Calculated properties

Crystal; Symmetry; System; Theory; Remark; Result
monoclinic hafnium oxide; P21/c, #14; Y_Hf–C_O, charge state 0, 3-fold coordinated O site, C1 symmetry; PBEsol at r²SCAN's lattice; -; bond length C-O (at the defect) 1.457 Å
single gas-phase pair of neutral Mg atoms; -; lowest-lying state found, measured from the free-atom dissociation limit; scalar-relativistic ωB97M-V; not checked against measurements; "interaction energy (0.35 Å apart) 972.5 eV; interaction energy (0.4 Å apart) 698.2 eV; interaction energy (0.45 Å apart) 521.2 eV; interaction energy (0.5 Å apart) 404.5 eV; interaction energy (0.6 Å apart) 267.7 eV; interaction energy (0.7 Å apart) 163.2 eV"
4H-SiC(0001) slab with one H atom bonded to each top-layer Si atom; -; reacted RuO4 (split into ORu (on C and Si) and 3 × OH (with H from the slab, on Si)), adsorption density 1.02 nm⁻²; r²SCAN on r²SCAN+rVV10 geometries; other products may be lower; shift of the vacuum level by the adsorbate (relative to the adsorbate-free surface) 0.27 eV
gaseous AlMe(NH2)2⁺; -; doublet, cation of: diamido(methyl)aluminium; ωB97X-D3(BJ); -; "Hirshfeld charge on the Al atom 0.73 e; Hirshfeld charge on the methyl ligand -0.06 e; least positive Hirshfeld charge on one amido ligand -0.05 e; most positive Hirshfeld charge on one amido ligand 0.38 e; Hirshfeld spin population on the Al atom 0.02; Hirshfeld spin population on the methyl ligand 0.00"
amorphous mixed oxide of indium, gallium and zinc in the atomic proportions 2:1:1; -; In atom (bonded to 6 O at 2.14 to 2.24 Å), quenched sample no. 2, free of defects; HSE06 on r²SCAN geometries; "such values missed their lab check, which had only other elements; a learned potential made the glass"; quadrupole coupling C_Q of ¹¹⁵In 122 MHz
elementary step Ru(C2H5)(CO)2* + * → Ru(C2H5)(CO)* + CO* on Ru(0001); -; -; rev-vdW-DF2; -; "Ru-C distance in the transition state (breaking bond) 2.48 Å; magnitude of the transition state's imaginary frequency (rigid slab) 56 cm-1; net Bader charge on the adsorbate in the transition state -0.55 e; zero-point correction to the forward barrier -0.03 eV"
(2×1)-reconstructed Si(100) surface with each dimer atom capped by a single H; -; band of the bend of SiH bonded to three Si (16 modes per cell), in-plane cell area of 1.2 nm²; GGA-PBEsol; -; harmonic wavenumber (intensity-weighted mean) 586 cm-1
zinc blende BAs; -; B-site Zn, charge state -1, free-carrier scattering neglected, defect concentration 1 × 10²⁰ cm⁻³, T = 300 K, RTA; PBEsol (partly with r²SCAN force constants) + T-matrix and Boltzmann transport; the same calculation in r2SCAN missed its lab check on dopants that give free carriers; "phonon frequency (below which 50% of the heat is carried) 3.8 THz; phonon mean free path (below which 50% of the heat is carried) 220 nm"
low-density amorphous InGaZnO4 (4.75 g/cm³); -; "O atom (bonded to 2 In, 1 Ga and 1 Zn; 2.95 Å from the defect) at an O vacancy holding one H (charge +1; as H on metal; the missing O was bonded to 2 In and 1 Ga; nearest metals Ga at 1.9 Å, In at 2.1 Å, In at 2.5 Å, Ga at 3.3 Å and In at 3.7 Å)"; r²SCAN; "such values missed their lab check; a learned potential made the glass"; "quadrupole coupling C_Q of ¹⁷O 2.17 MHz; field-gradient asymmetry η 0.52"
a-SiO2 (4.1 OH/nm²); -; band of the symmetric C-H stretch of CH3 bonded to Si (2 modes per cell) at the reacting site after the step O-H* + O-SiMe2(NMe2)* → (O)2SiMe2* + HNMe2 (earlier: SiMe2(NMe2)2 binds at O-H and loses NMe2 as HNMe2), in-plane cell area of 1.5 nm²; rev-vdW-DF2; "not checked against measurements; one small patch, and a learned potential made the glass; the product may have lower forms"; infrared intensity (per cell, field normal to the surface) 0.5 km/mol
aqueous conversion of [Hf(C6H5O7)(OH)(H2O)3] (distorted capped trigonal prismatic, singlet, ligand bound by 1 alcohol O and 2 carboxyl O, protonated at carboxyl O) to [Hf(C6H6O7)(OH)2(H2O)2] (pentagonal bipyramidal, singlet, ligand bound by 1 alcohol OH and 2 carboxyl O, protonated at carboxyl O and coordinated alcohol O); -; "balanced by liquid water; ligand, in any protonation state: citrate"; LC-ωPBE-D3(BJ)/SMD//B3LYP-D4 with no outer waters; not checked against measurements; standard Gibbs energy change at 25 °C 11.8 kJ/mol
carbon-bridged OSG (SiCOH) with bridging CH2:O = 1:3 (model Si32C16O48H32); -; reaction Si-O + HF → Si-F + H-O of one molecule with one Si-O bond, at one 1.62 Å bond picked for a low product, with the attacked Si bonded to 4 O, and the leaving O to 2 Si at an angle of 162° to the bond, at the transition state; r²SCAN+rVV10; the glass is a bond-switching model; "imaginary wavenumber with the rest of the glass held still 316 cm-1; distance from the attacked Si to the leaving O 1.80 Å; distance from the attacked Si to the molecule's F 1.97 Å; distance from the molecule's F to the transferred H 1.28 Å; distance from the leaving O to the transferred H 1.10 Å"
beta-silicon nitride; P63/m, #176; S_N, N site with 3 Si ligands, mean bond length 1.73 Å, net spin moment 1 μB when the charge is 0 and 0 μB when it is -1; HSE06 + one-dimensional multiphonon theory; "one charge is never the lowest (negative U); such values missed their lab check badly, and real capture can be far faster"; "direct multiphonon capture cross-section at 300 K (electron capture at charge 0) 2.4e-16 cm²; direct multiphonon capture cross-section at 150 K (electron capture at charge 0) 2.1e-16 cm²; direct multiphonon capture cross-section at 450 K (electron capture at charge 0) 3e-16 cm²; direct multiphonon capture coefficient at 300 K (electron capture at charge 0) 3.3e-09 cm³/s; activation energy of the capture cross-section near 300 K (electron capture at charge 0) 0.01 eV"
dissociation of adsorbed HCOOH into adsorbed COOH and H on Cu(111); -; -; rev-vdW-DF2; -; "C-H distance in the transition state (breaking bond) 1.50 Å; magnitude of the transition state's imaginary frequency (rigid slab) 932 cm-1; net Bader charge on the adsorbate in the transition state -0.33 e; zero-point correction to the forward barrier -0.16 eV"
nickel monosilicide; Pnma, #62; vacancy-mediated Cu diffusion, replacing silicon, paired with a silicon vacancy, b the shortest and c the longest axis; r²SCAN; not checked against measurements; solute-vacancy binding energy (positive if they attract) -0.20 eV
ruthenium aluminide; Pm-3m, #221; step along [1-10] on the (110) surface, (5 5 -1) vicinal, 14.9 Å terraces, step height 1 layer, no reconstruction, 2nd-lowest-energy edge termination (PBEsol, midpoint μ), min. CN = 7 at Ru, Al deficit 0.5 atoms/period vs bulk + terraces; GGA-PBEsol; -; "lowering of the step energy by relaxation (per period) 300 meV; number of missing neighbours per period (within 3.09 Å, beyond the terraces') 4; step period 4.21 Å; step height 2.11 Å"
intermetallic YAuSn; P63mc, #186; r2SCAN-relaxed structure; HSE; -; "product ρλ of resistivity and mean free path (constant mean free path, along a) 98.7 ×10⁻¹⁶ Ω m²; product ρλ of resistivity and mean free path (constant mean free path, along c) 205 ×10⁻¹⁶ Ω m²; product ρλ of resistivity and mean free path (constant mean free path, from the conductivity's mean over directions) 119 ×10⁻¹⁶ Ω m²"
AgCuO2 (silver copper oxide); C2/m, #12; r2SCAN-optimized geometry with lattice parameters b < c < a; PBEsol + Boltzmann transport with a constant mean free path; "the same calculation in r2SCAN missed its lab check; it has a gap, or nearly one, in some functional, so may be no metal; the lattice has imaginary phonons at 295 K in one or more functionals; so anisotropic that a polycrystal's value can lie far from the mean"; "apparent carrier density from the size of the mean Hall coefficient at 295 K 1.28 ×10²² cm⁻³; Hall mobility at 295 K per nm of mean free path 1.15 cm²/(V s)"
gaseous GaH2(NMe3); -; name: dihydrido(trimethylamine)gallium; ωB97M-V//ωB97X-D3(BJ); -; "Ga 4p share of the orbital emptied by vertical ionization 59 %; Ga 4s share of the orbital emptied by vertical ionization 18 %; H 1s share of the orbital emptied by vertical ionization 14 %; share of the orbital emptied by vertical ionization that lies outside the free atoms' occupied shells 7 %; root-mean-square radius of the orbital emptied by vertical ionization 1.8 Å"
non-crystalline Ga-Zn oxide of metal composition Ga:Zn = 2:1; -; "Ga atom (with a share of the trapped electrons; neighbours O at 1.94, 1.97, 1.97 and 2.09 Å; nearest metal Ga at 2.41 Å; 2.52 Å from the defect) at interstitial H (charge -1; as a hydroxyl; nearest metals Ga at 2.5 Å, Ga at 2.5 Å, Zn at 2.9 Å, Ga at 3.0 Å and Ga at 3.2 Å)"; r²SCAN; "such values missed their lab check; a learned potential made the glass; metals trap two of the electrons, and in HSE06 such forms are almost never as stable as charge +1; includes a lasting rearrangement of the glass; the sign means little, as η is near 1"; "quadrupole coupling C_Q of ⁷¹Ga 28.6 MHz; field-gradient asymmetry η 0.96"
zinc-blende SiGe; F-43m; vacancy of Ge next to a vacancy of Si, an ordered alloy, charge -1, spin 1/2, about C1 symmetry, nucleus: Si with 3 Ge at 2.41 to 2.50 Å, 4.42 Å from the atom with the most spin; r²SCAN on HSE06 geometries; "the ground state is unsure; sensitive to the k-mesh; rough, as it's sensitive to the k-mesh; the isotropic part lacks core polarization"; "isotropic ²⁹Si hyperfine coupling a -93.9 MHz; axial ²⁹Si hyperfine coupling b (A∥ = a + 2b) -4.41 MHz"
gas-phase dissociative electron attachment e⁻ + disilazane → SiH3NHSiH2 + H⁻; -; -; ωB97M-V//ωB97X-D3(BJ); not checked against measurements; thermochemical threshold energy at 0 K 3.13 eV
AlHI2* on Al/Sc-terminated Al3Sc(111); -; -; rev-vdW-DF2; some starts fell apart, so it may be short-lived; "zero-point energy change on adsorption 0.01 eV; net Bader charge on the adsorbate -0.89 e; work function change on adsorption (one adsorbate per 1.16 nm²) 0.24 eV; highest harmonic wavenumber of the adsorbate 1848 cm-1"
the reaction Pt(CH3)2(cod)* → Pt(CH3)2* + cod* on Si-terminated PtSi(011) (axes b < a < c); -; cod: 1,5-cyclooctadiene; rev-vdW-DF2; "this method puts whole depositions too far uphill; a pose with a barely broken bond is lower"; reaction energy (each species adsorbed separately) -0.90 eV